Calculated properties

Formula	Space group	Functional	Lowest optical phonon frequency at Γ (imaginary shown as negative) [1/cm]
Sr<sub>2</sub>OPo	No. 129	GGA-PBEsol	38.95
Ta<sub>5</sub>Mo	No. 65	SevenNet-0 (machine-learned potential)	52.16
ordered W<sub>0.2</sub>Mo<sub>0.8</sub>Ge<sub>2</sub>	No. 69	GGA-PBEsol	83.79
Fe<sub>2</sub>Ni<sub>7</sub>	No. 162	EAM (force field)	144.4
SrVCoP<sub>2</sub>	No. 119	MACE-MPA-0 (machine-learned potential)	92.41
PdNi<sub>4</sub>S<sub>8</sub>	No. 216	GGA-PBEsol	115.7
Zr<sub>2</sub>TiAl<sub>3</sub>	No. 194	GGA-PBEsol	94.78
SbGaS<sub>2</sub>Te	No. 9	GGA-PBEsol	36.12
GaAlTe<sub>3</sub>	No. 9	GGA-PBEsol	36.60
Pd<sub>3</sub>AsSe	No. 12	r²SCAN	42.02
TaNbMoMn	No. 99	GGA-PBEsol	105.3
Rh<sub>3</sub>Ga	No. 221	GGA-PBEsol	143.8
NbRu4CuAl4	Amm2	MACE-MPA-0 (machine-learned potential)	82.15
ZrPd6Au2	C2/m	SevenNet-0 (machine-learned potential)	55.50
Ti<sub>5</sub>Te	No. 65	GGA-PBEsol	127.9
SrMgNiGa	No. 160	SevenNet-l3i5 (machine-learned potential)	78.33
Sc<sub>3</sub>PtZn<sub>3</sub>Si<sub>2</sub>	No. 189	MACE-MPA-0 (machine-learned potential)	89.69
Fe2Co3Ga	P-3m1	PET-OMat-S (machine-learned potential)	94.93
InAu<sub>3</sub>Sn	No. 59	PET-OMat-S (machine-learned potential)	29.19
NaRhS2	P-3m1	GGA-PBEsol	123.5
Cd<sub>4</sub>ZnS<sub>4</sub>Se	No. 160	GGA-PBEsol	28.89
CsMoTeO6	P312	GGA-PBEsol	50.18
Ta<sub>8</sub>Pt	No. 69	EAM (force field)	59.96
In<sub>3</sub>GaSe<sub>3</sub>S	No. 26	rVV10	16.57